An yttrium–magnesium defect pair (Y_{Hf}–Mg_{Hf}) in monoclinic hafnium oxide in No. 14 (charge 0, spin 1/2, about C1 symmetry, nucleus: Hf with 7 O at 2.09 to 2.26 Å, 3.1 Å from the atom with the most spin) was studied in PBEsol on HSE06 geometries (remark: the isotropic part lacks core polarization), where its A_iso(¹⁷⁷Hf) equals -6.92 MHz and its dipolar ¹⁷⁷Hf hyperfine coupling constant T (A∥ = a_iso + 2T) equals 0.30 MHz. Within HSE06 on r²SCAN+rVV10 geometries, Sr-substituted polar orthorhombic ZrO2 with Sr on 6.25% of cation sites and 3.12% of the O sites vacant to compensate it ((111) film, -2% biaxial strain, Zr30Sr2O62 SQS cell, homogeneous polarization switching via Pbcm with O crossing the cation planes) (remark: not checked against measurements) is found to have a ferroelectric switching barrier of 134.1 meV per formula unit. An O atom (bonded to 2 In and 2 Zn; 3.31 Å from the defect) at an O vacancy (charge 0; the missing O was bonded to 1 In and 2 Ga; nearest metals Ga at 1.5 Å, In at 1.9 Å, Ga at 2.2 Å, Ga at 3.4 Å and Ga at 3.5 Å) in amorphous mixed oxide of indium, gallium and zinc in the atomic proportions 3:2:1 was studied in HSE06 on r²SCAN geometries (remark: such values missed their lab check; a learned potential made the glass), where its ¹⁷O quadrupolar coupling constant C_Q equals -2.88 MHz. Within DFT (PBEsol), the band of the symmetric P-H stretch of PH2 bonded to Si (one mode per cell) at the reacting site after the step PH3(g) → PH2* + H* (at the two atoms of one dimer (bare Si and bare Si)) on clean Si0.75Ge0.25(001)-2×1 (2.4 nm² cell) (remark: the product may have lower forms) is found to have an average interatomic distance in the bonds that stretch of 1.439 angstrom. Within HSE06 ΔSCF on r²SCAN geometries, a molybdenum–carbon defect pair (Mo_{In}–C_{O}) in bixbyite indium oxide (charge +3, on the In site with 6 O at 2.18 Å, atom: Mo with 1 C at 1.82 Å and 5 O at 2.02 to 2.13 Å, part of the defect) (remark: such values missed their lab check, which had only other elements) is found to have a Mo 3d XPS chemical shift vs. Mo on the In site (q = +3) of -2.73 eV. Cl trapped at a vacancy of Ir in IrO2 in P42/mnm (Cl next to 4 O, including the vacancy's formation, Cl taken from HCl with release of H2, removed Ir referred to the pure element) was studied in RPBE on rescaled r²SCAN geometries (remark: not checked against measurements), where its solution energy without ZPE correction equals 6.11 eV and its solution energy including r2SCAN zero-point energy equals 6.11 eV. An In atom (bonded to 6 O; 3.84 Å from the defect) at an O vacancy (charge 0; the missing O was bonded to 3 In and 1 Zn; nearest metals Zn at 1.7 Å, In at 2.0 Å, In at 2.2 Å, In at 2.8 Å and Zn at 3.0 Å) in amorphous mixed oxide of indium, gallium and zinc in the atomic proportions 5:1:3 was studied in HSE06 on r²SCAN geometries (remark: such values missed their lab check, which had only other elements; a learned potential made the glass; it may ionize in a larger cell), where its nuclear quadrupole interaction constant C_Q(¹¹⁵In) equals -207 MHz. Gd-substituted polar orthorhombic Hf0.5Zr0.5O2 with Gd on 12.5% of cation sites and 3.12% of the O sites vacant to compensate it ((111) film, 0% biaxial strain, Hf14Zr14Gd4O62 SQS cell, homogeneous polarization switching via Pbcm with O crossing the cation planes) was studied in r²SCAN+rVV10 (remark: not checked against measurements), where its ferroelectric switching barrier equals 167.3 meV per formula unit, its E_reversed − E_initial (dopants fixed in place) equals 26.0 meV per formula unit, its ½ΔP on switching, c-axis component equals 69.8 μC/cm² and its spontaneous polarisation normal to the film surface, Ps,⊥ equals 40.5 μC/cm². a defect-free single crystal of face-centered cubic Cu (0 K tensile loading normal to (771), laterally clamped and unsheared, slip excluded by the minimal cell, tension-positive convention) was studied in RPBE, where its stress along the loading direction at 18% strain equals 15.3 GPa, its stress along the loading direction at 21% strain equals 15.9 GPa, its stress along the loading direction at 24% strain equals 16.3 GPa, its stress along the loading direction at 27% strain equals 16.5 GPa, its stress along the loading direction at 30% strain equals 16.6 GPa and its stress along the loading direction at 33% strain equals 16.6 GPa. the second transition-state structure for breaking the Si-Ge bond between SiH(GeH3)(OH) and GeH3 in a SiGe cluster model through acid hydrolysis by H3O⁺ in aqueous solution (3 further explicit waters, etchant at 1 mol/L, direct path with no adduct; at this point: 2 H transfers) was studied in B3LYP-D4/C-PCM, where its internuclear distance of the scissile Si–Ge bond to the leaving group equals 4.117 angstrom and its magnitude of the imaginary vibrational frequency equals 872 cm-1. The ligand transfer F* + SnCl4 → Cl* + SnFCl3, which hands Cl to a top Hf atom (originally bonded to 6 F) on amorphous HfF4 (1.39 nm² cell) was studied in transition-state theory on rev-vdW-DF2//r²SCAN+rVV10 (remark: r2SCAN+rVV10 missed its lab check on barriers; a higher saddle may lie on the way; a lower path may exist; one site of one small amorphous model; the products lie above the transition state), where its log10 of the pseudo-first-order rate constant in s⁻¹ per free site, from the gas at 1 Torr and 150 °C equals 1.3, its log10 of the pseudo-first-order rate constant in s⁻¹ per free site, from the gas at 1 Torr and 250 °C equals 1.0, its log10 of the pseudo-first-order rate constant in s⁻¹ per free site, from the gas at 1 Torr and 350 °C equals 0.8, its log10 of the unimolecular rate constant in s⁻¹ at 150 °C, adsorbed state to transition state equals 8.2, its log10 of the unimolecular rate constant in s⁻¹ at 250 °C, adsorbed state to transition state equals 9.0 and its log10 of the unimolecular rate constant in s⁻¹ at 350 °C, adsorbed state to transition state equals 9.5. Within r2SCAN meta-GGA, an O atom (bonded to 2 Ga and 1 Zn; 4.00 Å from the defect) at interstitial H (charge -1; as a hydroxyl; nearest metals Zn at 2.4 Å, Zn at 2.5 Å, Ga at 2.6 Å, Zn at 2.7 Å and Ga at 2.9 Å) in non-crystalline Ga-Zn oxide of metal composition Ga:Zn = 1:1 (remark: not checked against measurements; a learned potential made the glass; metals trap two of the electrons; without the cell's charged background, about 0.2 eV higher per unit of positive charge; with the core hole its sign may differ) is found to have an initial-state contribution to the O 1s binding energy shift from the average over O atoms in the defect-free film of 0.05 eV and an O 1s binding energy shift in the initial-state approximation, relative to the same atom without the defect of 0.13 eV.